Compound	Case	Functional	Remark	Core-level Ga 2p3/2 binding-energy shift (relative to the substrate's own line) [eV]
hydroxylated (010) surface of β-Ga2O3 with OH densities of 5.8 nm⁻² (terminal) and 5.8 nm⁻² (bridging)	surface Ga atom (bonded to 4 O, and to F of the adsorbate; 1.8 Å below the adsorbate-free surface's top heavy atom) beside intact adsorbed MoF6, at a coverage of 0.73/nm²	HSE06 ΔSCF on r2SCAN+rVV10 geometries	its lab check passed, but had no case like this; at best metastable, as a reacted form is lower; a bond of the surface opens	0.50